First-principles data

[PBE+D3(BJ)] BiSbSeTe₂ (R3m, #160), sheet, 2 layers (remark: doubtful): E_vac − E_CBM = 4.19 eV